Calculated properties

Ru(0001) with one hcp-bound O atom per four top-layer Ru atoms (2×2 periodicity), C atom (bonded to 3 H and C) of intact adsorbed BuSH, coverage 0.99 per nm² by r2SCAN ΔSCF on r2SCAN+rVV10 geometries (remark: not checked against measurements) => core-level C 1s binding-energy shift (relative to C bonded to 3 H and C in gaseous BuSH, after adding the adsorbate-free surface's work function) -1.13 eV, initial-state part of the C 1s shift (relative to C bonded to 3 H and C in gaseous BuSH, after adding the adsorbate-free surface's work function) 1.01 eV, final-state (screening) part of the C 1s shift (relative to C bonded to 3 H and C in gaseous BuSH, after adding the adsorbate-free surface's work function) -2.14 eV
Si(100)-(2×1), with one Cl on each dimer atom, C atom (in C7H6O; bonded to H, O and C, and to Si of the surface) of reacted benzaldehyde (inserted into a surface Si-Si bond), coverage 0.85 per nm² by PBEsol ΔSCF on r2SCAN+rVV10 geometries (remark: not checked against measurements; other products may be lower) => core-level C 1s binding-energy shift (relative to C bonded to H, O and C in gaseous benzaldehyde) -2.01 eV
α-cristobalite SiO₂(101) with 4.9 Q³ silanols/nm², C atom (in C7H20HfN3; bonded to 3 H and C; one of 2 alike) of the adsorbed product of the step O-Hf(NEtMe)3* + MeNH2 → O-Hf(NHMe)(NEtMe)2* + HNEtMe (earlier: Hf(NEtMe)4 binds at O-H and loses NEtMe as HNEtMe), coverage 0.61 per nm² by r2SCAN ΔSCF on r2SCAN+rVV10 geometries (remark: not checked against measurements; the product may have lower forms) => carbon 1s core-electron binding energy shift (ΔCEBE) from the C site with 3 H and one C as bonded neighbours in an isolated TEMAH molecule -0.36 eV, initial-state part of the C 1s shift (relative to C bonded to 3 H and C in gaseous Hf(NEtMe)4) 0.25 eV, final-state (screening) part of the C 1s shift (relative to C bonded to 3 H and C in gaseous Hf(NEtMe)4) -0.61 eV
hydroxylated m-HfO₂(-111) slab with 2.3 singly coordinated and 2.3 bridge-bonded OH groups per nm² of surface, C atom (bonded to 2 F and 2 C; one of 4 alike) of intact adsorbed octafluorocyclobutane, coverage 0.76 per nm² by HSE06 ΔSCF on r2SCAN+rVV10 geometries (remark: not checked against measurements) => core-level C 1s binding-energy shift (relative to C bonded to 2 F and 2 C in gaseous C4F8) -0.45 eV
bare amorphous InGaZnO4, C atom (in C2H5; bonded to 3 H and C) of reacted GaEt3 (split into C4H10Ga (on O) and C2H5 (on Ga)), coverage 0.86 per nm² by HSE06 ΔSCF on r2SCAN+rVV10 geometries (remark: not checked against measurements; one small patch, and a learned potential made the glass; other products may be lower) => C 1s XPS chemical shift vs. C bonded to 3 H and one C in gaseous TEGa -0.20 eV
Rh(111) (clean surface), C atom (in C2H6ClSi; bonded to 3 H and Si; one of 2 alike) of reacted SiMe2Cl2 (split into C2H6ClSi (on Rh) and Cl (on Rh)), coverage 1.01 per nm² by PBEsol ΔSCF on r2SCAN+rVV10 geometries (remark: not checked against measurements; other products may be lower) => core-level C 1s binding-energy shift (relative to C bonded to 3 H and Si in gaseous SiMe2Cl2, after adding the adsorbate-free surface's work function) -1.73 eV
(0001) surface of β-Si₃N₄ with NH₂ and NH coverages of 6.0 and 6.0 nm⁻², C atom (in C2H7AlN; bonded to 2 H, C and Al) of the adsorbed product of the step N-AlEt2* + NH3 → N-AlEt(NH2)* + C2H6 (earlier: AlEt3 monomer binds at N-H and loses Et as C2H6), coverage 0.67 per nm² by HSE06 ΔSCF on r2SCAN+rVV10 geometries (remark: not checked against measurements; the product may have lower forms) => C 1s chemical shift referenced to C attached to 2 H, C and Al in triethylaluminum (TEA) vapor -1.94 eV
bare RuAl(110), C atom (bonded to H and 2 C, and to Ru of the surface; one of 2 alike) of intact adsorbed (2,4-dimethylpentadienyl)(ethylcyclopentadienyl)ruthenium, coverage 1.00 per nm² by r2SCAN ΔSCF on r2SCAN+rVV10 geometries (remark: not checked against measurements; partly dissociated, with a bond stretched by over 18%) => core-level C 1s binding-energy shift (relative to C bonded to H, 2 C and Ru in gaseous Ru(EtCp)(dmpd), 1.42, 1.43 and 2.20 Å from its heavy neighbours, after adding the adsorbate-free surface's work function) -0.90 eV, initial-state part of the C 1s shift (relative to C bonded to H, 2 C and Ru in gaseous Ru(EtCp)(dmpd), 1.42, 1.43 and 2.20 Å from its heavy neighbours, after adding the adsorbate-free surface's work function) 1.34 eV, final-state (screening) part of the C 1s shift (relative to C bonded to H, 2 C and Ru in gaseous Ru(EtCp)(dmpd), 1.42, 1.43 and 2.20 Å from its heavy neighbours, after adding the adsorbate-free surface's work function) -2.24 eV
bare TiN(100), C atom (bonded to N and 2 C; 3.3 Å above the adsorbate-free surface's top heavy atom) of intact adsorbed benzotriazole, coverage 0.86 per nm² by RPBE ΔSCF on r2SCAN+rVV10 geometries (remark: not checked against measurements) => core-level C 1s binding-energy shift (relative to C bonded to N and 2 C in gaseous benzotriazole, 1.38, 1.40 and 1.41 Å from its heavy neighbours, after adding the adsorbate-free surface's work function) -2.47 eV
α-Al₂O₃ (0001) (hydroxylated, bridging OH: 15.3 nm⁻²), C atom (in C4H10Ga; bonded to 3 H and C; one of 2 alike) of the adsorbed product of the step O-H* + GaEt3 → O-GaEt2* + C2H6, coverage 0.73 per nm² by r2SCAN ΔSCF on r2SCAN+rVV10 geometries (remark: not checked against measurements; the product may have lower forms) => C 1s XPS chemical shift vs. C bonded to 3 H and one C in gaseous TEGa -1.58 eV, initial-state part of the C 1s shift (relative to C bonded to 3 H and C in gaseous GaEt3) -0.73 eV, final-state (screening) part of the C 1s shift (relative to C bonded to 3 H and C in gaseous GaEt3) -0.85 eV
bare Mo(110), C atom (bonded to 3 H and C; one of 2 alike) of intact adsorbed Ru(EtCp)2, coverage 0.89 per nm² by PBEsol ΔSCF on r2SCAN+rVV10 geometries (remark: not checked against measurements; partly dissociated, with a bond stretched by over 18%) => core-level C 1s binding-energy shift (relative to C bonded to 3 H and C in gaseous Ru(EtCp)2, after adding the adsorbate-free surface's work function) -0.97 eV
Co(0001) (clean surface), C atom (in C10H8Co; bonded to H, 2 C and Co; one of 8 alike) of reacted CoCp2 (split into C10H8Co (on Co) and 2 × H (on Co)), coverage 1.19 per nm² by RPBE ΔSCF on r2SCAN+rVV10 geometries (remark: not checked against measurements; other products may be lower) => XPS chemical shift of C 1s vs. C bonded to 4 H in CH₄(g) (adsorbate-free surface work function added) -1.48 eV